Computed values

α-cristobalite SiO2(101) with 4.9 single silanols per nm², band of the La-O stretch of O bonded to Hf and La (mixed with the skeletal bend at Hf bonded to three N and O; 2 modes per cell) at the reacting site after the step La-O-H* + Hf(NMe2)4 → La-O-Hf(NMe2)3* + HNMe2 (earlier: LaCp3 binds at O-H and loses Cp as CpH, then H2O replaces the grafted group's Cp with OH, releasing CpH (twice)), 1.6 nm² cell / rev-vdW-DF2 (remark: other bonds also changed, which the equation doesn't show; the product may have lower forms) / avg. bond length (stretching bonds): 2.244 Å